Calculated properties

| formula | system | theory | remark | result |
|---|---|---|---|---|
| regular network Si-O bond near the interface of a-SiO2 with an a-HfO2 overlayer | 1.3 Å into the amorphous SiO2 from interface 1, total charge 0, reaction: Si-O + HF → Si-F + H-O | DFT-r2SCAN | one path at one site in one model; an end point may not be fully relaxed; the path dips below its start; not checked against measurements | formation energy of the initial state from the neutral site and gas-phase HF -0.09 eV |
| regular network Zn-O bond near the interface of a-InGaZn4O7 with an a-HfO2 overlayer | 1.9 Å into the amorphous InGaZn4O7 from interface 2, total charge 0, reaction: among the atoms of Zn-O + HF, a step that breaks Zn-O, Zn-F, O-Hf, Hf-O and O-H and forms Zn-F, O-Hf, O-H and Hf-O | HISS | one path at one site in one model; may include a change elsewhere in the stack; not checked against measurements | formation energy of the initial state from the neutral site and gas-phase HF -1.16 eV; final-state energy relative to the isolated neutral site and gas-phase HF -0.75 eV |